Y₃Mg₁₁ [Immm] | r2SCAN meta-GGA | volume per atom: 25.4 A^3/atom
SrAl₂C₂ [P3̄m1] | r2SCAN meta-GGA | Bader partial charge averaged over Sr sites: 1.35 e | Bader partial charge averaged over Al sites: 2.29 e | Bader partial charge averaged over C sites: -2.96 e
Mg₄Rh [I4/m] | r2SCAN meta-GGA | B0: 54 GPa
Ba₂CrNbS₆ [C2/m] | r2SCAN meta-GGA | electron mass parallel to the b-axis: 0.35 mₑ | conduction-band effective mass at 7° from the normal to the (001) plane: 4.2 mₑ | electron effective mass me* at 7° from a: 14 mₑ
Na₂Mg(SO₄)₂·16H₂O [P1̄] | HSE06 hybrid DFT | theoretical bandgap energy: 7.22 eV
Sr4CaZn [P4/mmm] | r2SCAN meta-GGA | volume per atom: 44.5 A^3/atom
TaNbMn2 [Fm-3m] | r2SCAN meta-GGA | Im ε_inter at ħω = 0.5 eV: 1.6 | Im ε_inter at ħω = 0.75 eV: 1.8 | Im ε_inter at ħω = 1 eV: 10 | Im ε_inter at ħω = 1.25 eV: 22 | Im ε_inter at ħω = 1.5 eV: 32 | Im ε_inter at ħω = 2 eV: 40
Mn₃Pd₄Pt [Cmmm] | r2SCAN meta-GGA | DOS at EF with SOC: 0.40 per eV per atom
LaScIrO₆ [P3̄1c] | r2SCAN meta-GGA | electron effective mass mn* (density of states): 11 mₑ | electron effective density of states (Nc) at room temperature: 9.5e+20 per cm³ | energy of the next same-spin conduction band above the lowest conduction band: 0.00 eV | effective hole mass: 3.3 mₑ | density of states effective mass of holes: 3.4 mₑ | Nv at room temperature: 1.5e+20 per cm³
Sc5Pt6In [Immm] | r2SCAN meta-GGA | Bader volume averaged over Sc sites: 9.9 Å3 | Bader volume averaged over Pt sites: 24.3 Å3 | Bader volume averaged over In sites: 17.1 Å3
Sr₄GeS₅ [I4] | r2SCAN+rVV10 | electron mass m* in the basal (ab) plane: 0.38 mₑ | effective electron mass in the c direction: 0.78 mₑ
VCrCoSi [F4̄3m] | HSE06 hybrid DFT | theoretical lowest direct bandgap: 1.40 eV | theoretical fundamental gap including spin–orbit effects: 0.95 eV | theoretical minimum direct band gap with spin-orbit coupling: 1.39 eV